LMBJ predicts that YSeCl [Pmmn, no. 59] (remark: doubtful) has an electron effective mass of 1.31 m_e.
AM05 gives AgWSr$_2$O$_6$ [C2/m, no. 12] (ε_[001] = +3.6%, uniaxial) a density of states within about 0.2 eV of the Fermi level of 0.343 states/eV per atom.